Simulation summary

formula  symmetry  case  theory  remark  result
Ni₃Fe(0001) surface  P6₃/mmc  slab thickness = 6.0 Å  SCAN+rVV10  doubtful: it includes the strain energy of another functional's geometry  surface energy per unit area 2.45 J/m2
Ca₂MgPd₂  Immm  -  DFT-r2SCAN  -  mean atomic volume 22.7 A^3/atom